Calculated properties

Task: estimate the DD-PBE0 on HSE06 geometries result for Co_{Sn} in rutile tin(IV) oxide [No. 136] (charge -1, spin 2, about D2h symmetry, nucleus: Sn with 6 O at 2.04 to 2.09 Å, 3.15 Å from the atom with the most spin, mean of 2 alike) (remark: the isotropic part lacks core polarization).
Answer: isotropic component of the tin-119 hyperfine tensor 37.0 MHz and axial component b of the tin-119 hyperfine tensor (A∥ = A_iso + 2b) 0.54 MHz

Task: estimate the r2SCAN on HSE06 geometries result for Sn on Hf's site next to Zr on Hf's site in monoclinic HfO2 [P21/c] (charge -1, spin 1/2, about C1 symmetry, nucleus: Sn with 6 O at 2.07 to 2.36 Å, part of the defect and with the most spin) (remark: this charge is never the stable one; the isotropic part lacks core polarization).
Answer: isotropic component of the tin-119 hyperfine tensor -26631 MHz and axial component b of the tin-119 hyperfine tensor (A∥ = A_iso + 2b) -65.1 MHz